* WMoC2 (P-6m2): PBEsol (ρλ)_ab 18.18 10⁻¹⁶ Ω m², ρ × λ parallel to the c axis 22.65 10⁻¹⁶ Ω m²